{"compound": "Si(001)-(2×1):H at an in-plane strain of −1.5%", "system": "reaction H* + H* → H2(g) (recombinative desorption) at the two atoms of one dimer (Si-H and Si-H), 2.29 nm² cell", "method": "rev-vdW-DF2//r2SCAN+rVV10", "remark": "r2SCAN+rVV10 missed its lab check on barriers", "forward reaction barrier, E_a,fwd [eV]": 2.52, "reverse barrier from the adsorbed products [eV]": 0.63}
{"compound": "SiO2 (amorphous, 4.1 surface F per nm²)", "system": "reaction F* + aniline → NHPh* + HF, 1.45 nm² cell", "method": "HSE06-D3(BJ)//r2SCAN+rVV10", "remark": "r2SCAN+rVV10 missed its lab check on barriers; one patch of a glass that a learned potential made; the slab has a lower form", "activation barrier relative to the adsorbed state [eV]": 1.50, "apparent activation energy relative to the separated reactants [eV]": 0.71}